Computed values

| Compound | Case | Functional | Remark | Result |
|---|---|---|---|---|
| a-InGaZnO4 | O atom (neighbours In at 2.09 Å (which has 5 O), In at 2.10 Å (5 O), In at 2.14 Å (5 O); 2.63 Å from the defect) at an O vacancy (charge +2; the missing O was bonded to 2 In and 2 Zn; nearest metals Zn at 2.2 Å, In at 2.4 Å, In at 2.4 Å, Ga at 3.0 Å and Zn at 3.5 Å) | DFT-r2SCAN | not checked against measurements; a learned potential made the glass; includes a lasting rearrangement of the glass; without the cell's charged background, about 0.2 eV higher per unit of positive charge; with the core hole its sign may differ | initial-state O 1s binding energy relative to the average for oxygen in the defect-free film 0.34 eV; defect-induced initial-state shift in the O 1s binding energy of the same atom 0.58 eV |
| bond-switching model of amorphous SiO2 at normal density | reaction Si-O + HF → Si-F + H-O of one molecule with one Si-O bond, mean value for 3 representative bonds | r2SCAN+rVV10 | barely checked against measurements; the glass is a bond-switching model; probably about 0.2 eV too low, to judge by coupled cluster on molecules | transition state energy ETS (referenced to the free gas and pristine glass) 1.12 eV; activation energy Ea from the lowest-energy pre-reaction state at the bond 1.53 eV |